Calculated properties

When Nb6PdPt (Pm-3) is calculated with DFT-PBEsol, the density is 10.55 g/cm³, the energy above competing phases is 16 meV/atom and the states at Fermi level is 1.10 per eV per atom.
When Sb4SiS8 (F-43m) is calculated with HSE06, with r2SCAN's spin-orbit correction, the calculated band gap in the cell is 1.53 eV.
We ran DFT-r2SCAN on Mn4Co8GaSi3 (R-3m) and found that its largest atomic moment is 3.02 μB, its magnetisation is 1.26 T, its size of the spin polarisation at Fermi level is 84 % and its lead of parallel spins over the best other order is 66 meV per magnetic atom.
In experiments on MgSiO3 (enstatite, Pbca), the band gap is 8.8 eV (300 K, normal-incidence specular reflectance). When high-temperature clinoenstatite (magnesium metasilicate) (C2/c) is calculated with DFT-HSE06, the calculated least direct gap is 6.73 eV.
We ran HSE06+D3 on ZnSiBi2 (I-42d) and found that its calculated band gap is 0.0 eV.
We ran DFT-r2SCAN on the (111) surface of Fe3Au (P4/mmm) and found that its surface energy is 1.8 J/m².
When K2BiF5 (potassium pentafluorobismuthate(III)) (Pnma) is calculated with r2SCAN+rVV10, the bulk modulus is 31 GPa.
When Lu6Ni2Sn (Immm) is calculated with DFT-PBEsol, the net moment is 0.0 μB per atom.
When LaNb7O12 (P21/c) is calculated with DFT-r2SCAN, the bulk modulus is 181 GPa.
We ran DFT-r2SCAN on Ti5S8 (C2/m) (remark: the magnetic order is undecided) and found that its net moment is 0.0 μB per atom.
We ran r2SCAN+rVV10 on Sr2Te3 (P-1) and found that its net moment is 0.0 μB per atom.
When LiMgAlH6 (P321) is calculated with DFT-HSE06, the calculated band gap is 4.5 eV.
When Ir2Ge3 (R-3c) is calculated with the RPA on formation and cohesion (on r2SCAN's orbitals), the cohesive energy by the RPA is 5.39 eV per atom and the formation energy by the RPA is -0.18 eV per atom.
When AgVCl5 (P-1) is calculated with DFT-r2SCAN, the net moment is 0.1 μB per atom.
When Nb3Al2 (P4/mbm) is calculated with DFT-r2SCAN, the shear modulus is 104 GPa and the Young's modulus is 258 GPa.
When Na3BN2 (P21/c) is calculated with the RPA on formation and cohesion (on r2SCAN's orbitals), the cohesive energy by the RPA is 3.65 eV per atom and the formation energy by the RPA is -0.63 eV per atom.
We ran DFT-r2SCAN on Eu3InO (Pm-3m) (remark: the magnetic order is undecided) and found that its net moment is 0.0 μB per atom.
When EuPtGa (Pnma) is calculated with DFT-r2SCAN, the bulk modulus is 90 GPa.
We ran DFT-r2SCAN on Ca(SCN)2 (calcium thiocyanate) (C2/c) and found that its shear modulus is 19 GPa and its Young's modulus is 47 GPa.
When NaCr2S4 (P2/m) is calculated with DFT-r2SCAN, the growth of the moments for 1% more volume is 0.27 %.
When Ca2OsH6 (Fm-3m) is calculated with DFT-r2SCAN, the density is 4.89 g/cm³, the energy above competing phases is -257 meV/atom and the cohesive energy is 3.63 eV/atom.
We ran AMSET (on r2SCAN's bands) on As2TeSe2 (P21/c) (light: 638, lifetime: 1, gap: HSE06, bands: semilocal) and found that its mobility of electrons in the cell is 45.0 cm²/(V s) and its mobility of holes in the cell is 70.5 cm²/(V s).
We ran DFT-r2SCAN on the LaIr3Ge2 (11-21) surface (P6/mmm) and found that its work function is 4.3 eV.
When the LaPt2GaSi (1 1 3) surface (P4/nmm) is calculated with DFT-r2SCAN, the surface energy is 1.3 J/m².